Computed values

formula; space group; system; functional; remark; result
Sn4Au5Sb; R-3m, #166; (10-14) surface; r2SCAN meta-GGA; -; WF 4.4 eV
ZnGeF6; R-3, #148; -; r2SCAN meta-GGA; -; mean atomic volume 12 Å³/atom
Hf3PbO; Cmcm; -; r2SCAN meta-GGA; -; enthalpy of formation -1.0 eV atom⁻¹
famatinite-type Cu3SbSe4; -; (110) surface; r2SCAN+rVV10; -; specific surface energy 0.5 J/m^2
Zn2Pd2Sr; I4/mmm, #139; -; r2SCAN meta-GGA; -; "spin polarization of the current (negative for minority spin) 0.00 %; minimum plasma frequency over all directions 3.03 eV; maximum plasma frequency over all directions 5.21 eV; ρλ product 18.5 10⁻¹⁶ Ω m²; minimum ρλ over the transport axes 15.0 10⁻¹⁶ Ω m²; highest ρλ among the transport axes 35.4 10⁻¹⁶ Ω m²"
InCdSbSe; R3m, #160; -; HSE06+D3; -; magnetic moment per atom 0.0 μB/atom
NbLi3S4; P-43m, #215; -; r2SCAN meta-GGA; -; enthalpy of formation -1.3 eV atom⁻¹
W2CuGdO8; P-1, #2; -; Boltzmann equation in r2SCAN+U; without scattering by spins; "lattice thermal conductivity anisotropy κ_max/κ_min at room temperature (r2SCAN+U, BTE) 1.23; lattice thermal conductivity along the least conductive direction at room temperature (BTE, r2SCAN+U) 1.04 W/(m·K); mean phonon thermal conductivity κph at room temperature calculated using r2SCAN with a Hubbard U correction 1.15 W/(m·K)"